DFT results

compound & space group & system & method & static frequency of the softest supercell mode at 300 K from SCPH with an MLIP [cm^-1] & SCPH static frequency of the lowest cell-doubling phonon at 300 K with an MLIP [cm^-1] & static SCPH frequency of the lowest zone-center optical mode (when polar) at 300 K using an MLIP [cm^-1] & lattice anharmonicity σ for thermal plus zero-point displacements at 300 K by SCPH with a machine-learning force field & vibrational free energy F$_{vib}$ at T = 300 K (SCPH, ML potential) [meV per atom] & temperature above which the structure is dynamically stable by SCPH with a machine-learning interatomic potential [K] \\
\hline
Y$_3$CuO$_6$ & P$\bar{1}$ & temperature: 300 & PET-OMAD, anharmonic (SCPH), on a structure that the potential relaxed and DFT didn't & 41 & 41 & 103 & 0.23 & 32.7 & 0.0 \\